First-principles data

compound  space group  functional  real part of the relative permittivity at 633 nm  ε_2 at 633 nm
In3AgRh2La3  P-62m, #189  r²SCAN  -0.67  19
SnIrBa  P2_1/c, #14  r²SCAN  1.7  12
ordered Mg0.5Zn2.5Ni2  P4/mmm, #123  r²SCAN  -8.6  14
Hf3N2  P-3m1  r²SCAN  2.0  16